Ge1 Ni2 Si1 Ti2 (space group P2$_{1}$/m), (010) in-plane biaxial strain of -0.5%; r2SCAN; volume 13.3 Å³ per atom
N1 Ti1, (110) in-plane biaxial strain of +1%; LDA; density of states within about 0.2 eV of the Fermi level 0.414 states/eV per atom; mean Fermi velocity 7.119 10⁵ m/s
Co4GeSi3 (space group R3), -0.5% biaxial strain in the (0001) plane; PBE; volume 11.3 Å³ per atom
WVSe4 (space group P-6m2), on the lattice of WMoSe4; LDA; net moment 0.12 μB per atom